First-principles data

When Hf3Te2 (space group I4/mmm) (without spin polarization) is calculated with r²SCAN+rVV10, the D_calc is 10.59 g/cm^3, the cohesion energy is 5.74 eV atom⁻¹ and the DOS at the Fermi level is 0.374 per eV per atom. We ran HSE06 hybrid DFT on CaGeOSe2 (space group P212121) and found that its computed band gap Eg is 3.38 eV. We ran r²SCAN+U+rVV10 on Ca2Ni3O8 (space group C2/m) and found that its formation energy is -1.58 eV atom⁻¹. When the (11-23) surface of Ag6(TeO6)(O2) (space group R-3) is calculated with r2SCAN meta-GGA, the surface formation energy is 0.58 J m-2. When Fe2Ag3B (space group P21/m) is calculated with r2SCAN meta-GGA (remark: the magnetic order is undecided), the largest local moment is 2.61 μB, the μ_0M_s is 0.00 T, the magnitude of the spin polarisation P at the Fermi energy is 0.00 % and the energetic preference for ferromagnetism over the lowest-lying alternative ordering is -2 meV per magnetic atom. We ran r²SCAN+D4 on CuAl2O3(OH) (space group P21/m) and found that its compression modulus is 160 GPa. When Zn3V5O15 (space group P-1) is calculated with r²SCAN+U, the compression modulus is 98 GPa. When Pd7Se4 (space group P21212) is calculated with HSE06 hybrid DFT, the computed band gap Eg is 0.00 eV. When AcCuTe2 (space group R-3m) is calculated with r²SCAN+rVV10, the D_calc is 5.18 g/cm^3, the E_hull (compound itself excluded from the hull) is 345 meV per atom and the cohesion energy is 4.14 eV atom⁻¹. Experimentally, CsLaCdTe3 (Cmcm) has a density of 5.404 g/cm³ (orthorhombic, calculated from X-ray cell). When CsLaCdTe3 (space group Cmcm) is calculated with r2SCAN meta-GGA, the D_calc is 5.17 g/cm^3, the E_hull (compound itself excluded from the hull) is -22 meV per atom and the cohesion energy is 3.47 eV atom⁻¹. We ran r²SCAN+rVV10 on a (111) slab of Nb6I13F (space group Cc) (remark: may be polar) and found that its surface formation energy is 0.20 J m-2. We ran r²SCANh on MgBe10C4N2 (space group R-3m) and found that its computed minimum direct band gap is 4.65 eV, its D_calc is 2.68 g/cm^3 and its E_hull (compound itself excluded from the hull) is 10 meV per atom.